Simulation summary

At the r²SCAN on r²SCAN+rVV10 geometries level, one H2O molecule in hydrogenated amorphous silicon carbonitride (SiCN:H) with 39% H (modelled as Si36N22C28H54) (remark: not checked against measurements; the glass is a bond-switching model; for the intact gas, which may also react with the glass) shows an E(host + gas) − E(host) − E(free gas) at the most stable site (median of 5 cells) of -0.41 eV.
At the r²SCAN+rVV10 level, an unsupported (010) nanosheet comprising 8 cationic layers of orthorhombic Pca21-ZrO2 (c as the polar axis, unpassivated) (remark: not checked against measurements) shows a ⟨dM–O⟩ for surface μ_2-O of 1.99 Å, an average Bader charge of 2-fold coordinated surface O of -1.23 e, a ⟨dM–O⟩ for surface μ_4-O of 2.23 Å and an average Bader charge of 4-fold coordinated surface O of -1.38 e.
At the r2SCAN level, interstitial Ga in a-SiN:H with 20 at.% H (charge state +1, averaged over cells) (remark: not checked against measurements; the glass is a bond-switching model; a lower path may be missing; the guest binds to a flaw of the glass in some cells) shows a ΔE‡ for 10 Å migration from the lowest-energy site of 2.19 eV.
At the PBEsol ΔSCF on r²SCAN+rVV10 geometries level, an O atom (in C6H15O3Si; bonded to C and Si; one of 2 alike) of reacted Si(OEt)4 (split into C6H15O3Si (on O and Zn) and C2H5O (on Zn)) on bare amorphous InGaZnO4 (coverage 0.86 per nm²) (remark: its lab check passed, but had no case like this; one small patch, and a learned potential made the glass; other products may be lower) shows an O 1s BE (vs. E_vac of the adsorbate-free surface, one-point calibration to experiment) of 538.32 eV and a XPS chemical shift of O 1s from the substrate component of 2.23 eV.
At the LC-ωPBE-D3(BJ)/SMD//B3LYP-D4 level, the aqueous cleavage of the Si-Si bond of SiH2(OH)-SiH2CH3 (a cluster model of carbon-doped silicon) by F⁻ (3 further explicit waters, etchant at 1 mol/L, associative path) (remark: this method missed its lab check; the change with temperature is unreliable) shows a log10 of the per-bond transition state theory rate in s⁻¹ at 80 °C in 1 M etchant of -4.3.
At the r2SCAN level, the asymmetric 22.6° grain boundary (13 -11 3)/(7 13 -9) (Σ13) in fcc Cu shows an interfacial excess volume per unit area of 0.20 Å and a nearest-neighbor Cu-Cu distance (shortest) of 2.30 Å.
According to r²SCAN+rVV10, an isolated Ru atom on pristine W2N(001) (tetragonal, prototype β-Mo2N) (remark: this method missed its lab check on barriers; the adatom is metastable, as it's lower once it enters or rearranges the surface; it may sink or react before it hops; the slab's magnetism may be an artefact; the surface is metastable, as it has a lower form) has an activation energy for adatom hopping along the easiest direction of 1.074 eV.
At the harmonic transition-state theory on optB88-vdW//rev-vdW-DF2 level, the reaction SiH3CH3* → SiH2CH3* + H* on Ru(0001) (remark: the same calculation in rev-vdW-DF2 missed its lab check on barriers; a bond is so stretched that an adsorbate may be little more than its pieces; it probably has a faster way to split; no saddle was found on the path; a reactant or product has no intact minimum) shows a log10 of the reverse rate constant in s⁻¹ at 300 °C, per site at unit coverages of 5.1.
According to harmonic transition-state theory on RPBE//rev-vdW-DF2, the reaction cod* → cyclo[CCH2CH2CHCHCH2CH2CH]* + H* on Si-terminated IrSi(011) (axes b < a < c) (cod: 1,5-cyclooctadiene) has a log10 of the rate constant of the forward reaction in s⁻¹ at 200 °C of 3.1, a log10 of the rate constant of the forward reaction in s⁻¹ at 300 °C of 4.9, a log10 of the rate constant of the forward reaction in s⁻¹ at 400 °C of 6.2, a log10 of the reverse rate constant in s⁻¹ at 300 °C, per site at unit coverages of 7.9 and a log10 of the reaction probability per incident gas molecule at 300 °C of -15.0.
At the r2SCAN level, a Ga atom (bonded to 4 O; 3.47 Å from the defect) at interstitial H (charge -1; as a hydroxyl; nearest metals Zn at 2.4 Å, Zn at 2.5 Å, Zn at 2.8 Å, In at 2.9 Å and Ga at 2.9 Å) in amorphous InGaZnO_x (In/Ga/Zn molar ratio 1/3/2) (remark: not checked against measurements; a learned potential made the glass; metals trap two of the electrons, and in HSE06 such forms are almost never as stable as charge +1; without the cell's charged background, about 0.2 eV higher per unit of positive charge; with the core hole its sign may differ) shows an initial-state gallium 1s core-electron binding energy minus its mean value in the film without defects of -0.18 eV and a Ga 1s binding energy shift in the initial-state approximation, relative to the same atom without the defect of -0.03 eV.
According to PBEsol with a finer k-mesh on r²SCAN+rVV10 geometries, a short-circuited TiN(111)/AlN(0001)/TiN(111) capacitor with a wurtzite film and N-terminated electrodes (single-domain film of 8 cation layers, sharp interfaces, rocksalt TiN electrodes strained to the film lattice) (remark: the same calculation in HSE06 missed its lab check; an electrode reconstructed; sensitive to the k-mesh) has a Φn (P pointing away from the interface) of 2.28 eV, an electron SBH at the interface on the head side of the polarization vector of 2.72 eV, a hole barrier height for polarization directed away from the interface of 1.95 eV and a p-type Schottky barrier with polarisation pointing towards the interface of 1.51 eV.
According to harmonic transition-state theory on RPBE//rev-vdW-DF2, *SiCl3 → *SiCl2 + *Cl over Mo(111) (remark: further bonds break past the saddle) has a log10 of the rate constant of the forward reaction in s⁻¹ at 200 °C of 10.9, a log10 of the rate constant of the forward reaction in s⁻¹ at 300 °C of 11.3, a log10 of the rate constant of the forward reaction in s⁻¹ at 400 °C of 11.6 and a log10 of the reverse rate constant in s⁻¹ at 300 °C, per site at unit coverages of 5.2.
At the ωB97M-V//ωB97X-D3(BJ) level, the reactant complex of the gas-phase oxidative addition Ir(acac)(cod) + HCl → IrH(acac)(cod)Cl (singlet; acac: acetylacetonate, cod: 1,5-cyclooctadiene) (remark: not checked against measurements) shows an enthalpy change from the free reactants at 298 K of -32.1 kJ mol⁻¹.
According to r2SCAN, an O atom (bonded to 2 In and 1 Ga; 3.49 Å from the defect) at interstitial H (charge +1; as a hydroxyl; nearest metals In at 2.7 Å, In at 2.7 Å, In at 2.8 Å, In at 2.8 Å and In at 2.9 Å) in amorphous InGaZnO_x (In/Ga/Zn molar ratio 10/1/1) (remark: not checked against measurements; a learned potential made the glass; without the cell's charged background, about 0.2 eV higher per unit of positive charge; with the core hole its sign may differ) has an initial-state oxygen 1s core-electron binding energy minus its mean value in the film without defects of 0.24 eV and an O 1s binding energy shift in the initial-state approximation, relative to the same atom without the defect of 0.13 eV.
According to transition-state theory on HSE06-D3(BJ)//r²SCAN+rVV10, Mo(CO)6 adsorbed on a full inhibitor layer of benzotriazole (bound by benzotriazole + NH2* → C6H4N3* + NH3; 3.4 per nm²), less one molecule per cell, on amorphous Si3N4, surface groups: 4.3 NH2/nm² + 4.3 NH/nm² (lateral cell area: 1.16 nm²) (remark: not checked against measurements; one patch of a glass that a learned potential made; the slab has a lower form; with estimated vibrations) has an Arrhenius Ea for molecular desorption at 250 °C of 0.63 eV, a base-10 logarithm of the rate constant for desorption of the intact molecule in s⁻¹ at 150 °C of 8.9, a base-10 logarithm of the rate constant for desorption of the intact molecule in s⁻¹ at 250 °C of 10.3 and a base-10 logarithm of the rate constant for desorption of the intact molecule in s⁻¹ at 350 °C of 11.3.
At the PBE0-D3(BJ)//ωB97X-D3(BJ) level, the gas-phase dissociative electron attachment e⁻ + ZnMe(OSiH3) → ZnMe⁻ + SiH3O (remark: not checked against measurements) shows a thermochemical onset at 0 K of 3.74 eV.
At the r2SCAN level, silicon substituting for aluminum paired with a hydrogen interstitial (Si_Al–H_i) in theta-alumina (ground-state structure at each charge state q) (remark: the pair may not be bound; not checked against measurements) shows a (2+/0) level relative to the valence band maximum of 2.72 eV, a pressure coefficient of the energy separation from the VBM up to the (+2/0) level of 0 meV/GPa and a d[EC − ε(+2/0)]/dP of 45 meV/GPa.
At the RPBE//rev-vdW-DF2 level, SiF adsorbed on PtSi(011) with Si termination (axes b < a < c) (simulation cell of 1.58 nm² in the surface plane) (remark: not checked against measurements; the surface itself rearranges; at best metastable in rev-vdW-DF2; a forced packing, past saturation) shows a ΔEf per adsorbate at θ = 12.7 nm⁻² (ref. HF(g), SiH4(g), H2(g)) of -0.41 eV.
According to B3LYP-D4/C-PCM with no outer waters, the water-solvated cation C5H6N⁺ (singlet; ligand, in any protonation state: pyridine) has a N-H bond distance (most positive H) of 1.024 Å and a zero-point energy correction of 269.2 kJ mol⁻¹.
According to scalar-relativistic CCSD(T), a free pair of neutral zirconium and tantalum atoms (lowest-energy state found, with respect to the isolated atoms) (remark: not checked against measurements; lacks spin-orbit coupling, which matters here) has an interatomic potential at 1.8 Å of 0.271 eV.
According to rev-vdW-DF2, CoCp(CO)2 adsorbed on bare C54-TiSi2(001) (molecular adsorbate, areal density 0.64 nm⁻²) (remark: not checked against measurements; the thin slab distorts; the surface is metastable, as it has a lower form; at best metastable, as a reacted form is lower in r2SCAN+rVV10; a bond of the surface opens) has an adsorption energy, defined as E(adsorbate/surface) − E(surface) − E(free adsorbate) of -3.05 eV.
At the r2SCAN level, Cu_i in amorphous Si4O5N2 (charge state -1, averaged over the lowest-energy site in each cell) (remark: this method missed its lab check; a learned potential made the glass) shows a nearest-neighbor distance of Cu of 1.83 Å.
At the PBEsol level, the S-for-Al substitution at the coincidence-type interphase boundary between (111)-oriented Al3Sc and (0001)-oriented Ru (areal solute density 1/0.87 nm⁻², commensurate 3:13 surface cells, θ = 16.1°, ε(Ru) = 2.7%, 2.7%) (remark: the same calculation in r2SCAN missed its lab check; an idealized interface, with no sites tried inside the Ru; the two sides sheared, so it depends on the coverage; the conductor would break within itself first) shows an effect of solute on work of separation, per solute atom, Rice-Wang (positive = cohesion-enhancing, negative = embrittling), Ru-side fracture surface carrying the solute of -1.18 eV.
At the ωB97M-V//PBE0-D3(BJ) level, the gas-phase reaction Hf(NEtMe)(OMe)3 → HfH(OMe)3 + MeN=CHMe (remark: not checked against measurements; the saddle lies below the separated products) shows a Δ‡H at 298 K (one step) of 162.0 kJ mol⁻¹, a ΔG^‡ for one step at 298 K, 1 bar of 169 kJ mol⁻¹, a ΔG^‡ for one step at 500 K, 1 bar of 172 kJ mol⁻¹ and a ΔG^‡ for one step at 700 K, 1 bar of 174 kJ mol⁻¹.
At the rev-vdW-DF2 level, the band of the antisymmetric C-H stretch of CH3 bonded to O (4 modes per cell) at the reacting site after the step O-H* + Si(nPr)(OMe)3 → O-Si(nPr)(OMe)2* + MeOH on α-cristobalite SiO2(101) with 4.9 single silanols per nm² (1.6 nm² cell) (remark: the product may have lower forms) shows a mean length of the bonds involved in the stretch of 1.100 Å.
At the ωB97X-D3(BJ) level, gaseous SnCl4(PMe3) (name: tetrachloro(trimethylphosphine)tin) shows a ZPVE of 3.287 eV.
At the r²SCAN+rVV10 level, the reaction P-O + H2O → P-OH + H-O of one molecule with one P-O bond in P-doped amorphous SiO2 (PSG) with eight Si atoms for every P atom (simulation cell Si32P4O74) (post-reaction structure for one representative 1.54 Å bond, target P linked to 4 O, leaving-group O linked to 1 P and 1 Si at 157° to that bond) (remark: the glass is a bond-switching model) shows a Bader charge on the attacked P atom of 3.77 e, a net Bader charge on the departing O of -1.50 e, a partial charge (Bader) on the molecule's O of -1.43 e and a q_Bader(transferred H) of 0.68 e.
According to PBE0-D3(BJ)//ωB97X-D3(BJ), gaseous CrS⁻ (sextet, anion of: chromium monosulfide) (remark: the quartet is spin-contaminated, so the true gap may differ much) has an electronic energy of the quartet relative to the sextet of 0.61 eV.
At the ωB97M-V//r²SCAN+rVV10 with a CCSD(T) cluster correction level, the reaction Si2H6(g) + H* → SiH3* + SiH4(g) (exchange with a surface group; the molecule's Si atom gives one of its own H atoms to the leaving group, and takes the surface's) at a surface Ge atom on (110) face of germanium capped with hydrogen atoms (1.36 nm² slab cell) (remark: not checked against measurements) shows a forward reaction barrier from the adsorbed state of 2.00 eV, an ETS − E(separated reactants) of 1.70 eV, an Ea,rev (from adsorbed products) of 2.32 eV and an energetic span δE, max(Ej − Ei) with state j after state i, desorption included of 2.00 eV.
At the transition-state theory on r²SCAN+rVV10 (no better than guessing on published processes) level, the initial uptake of tricarbonyl(trimethylenemethane)ruthenium after the inhibitor (dimethylamino)trimethylsilane (100 Pa; a layer with a one-molecule gap in each cell wherever it stays, which leaves SiOCH with none) on bare Ru(0001) versus methylated amorphous SiO2 (a model of SiOCH), with 2.8 Si-CH3 and 1.4 OH per nm² (precursor at 10 Pa) (remark: this method missed its lab check on sticking probabilities; first steps on ideal surfaces, not a film's selectivity; one patch of a glass that a learned potential made; the slab may have a lower form; this approach missed its lab check on selectivity; uptake on Ru(0001) may be too high; uptake on SiOCH may be too low) shows a log10 of the uptake rate ratio of Ru(0001) to SiOCH at 150 °C of 11.0.
According to LDA, vacancy-compensated Ba-doped Pca2₁ Hf0.5Zr0.5O2, Ba on 3.12% of cation sites and vacancies on 1.56% of O sites (film orientation (111), -2% biaxial strain, Zr16Hf15BaO63 simulation cell, one quasi-random structure) (remark: not checked against measurements) has an orientationally averaged static dielectric constant, clamped cell of 22.3, a static relative permittivity εr along the film normal at constant strain of 23.4, a mean electronic dielectric constant of 5.33, a static dielectric constant along the long a axis at fixed strain of 19.5, a static dielectric constant along b at fixed strain of 23.0 and a static dielectric constant parallel to the polarization axis c at constant strain of 24.6.
At the LAK ΔSCF on r²SCAN geometries level, a Zn atom (neighbours O at 1.96, 2.02 and 2.03 Å; H at 1.66 Å; nearest metal Zn at 2.83 Å; 1.66 Å from the defect) at an O vacancy holding one H (charge +1; as H on metal; the missing O was bonded to 4 Zn; nearest metals Zn at 2.0 Å, Zn at 2.1 Å, Zn at 2.2 Å, Zn at 2.6 Å and Zn at 3.6 Å) in non-crystalline In-Zn oxide of metal composition In:Zn = 1:5 (remark: not checked against measurements; a learned potential made the glass; includes a lasting rearrangement of the glass; without the cell's charged background, about 0.2 eV higher per unit of positive charge) shows a Zn 2p BE shift vs. mean Zn BE of the defect-free film of 0.31 eV.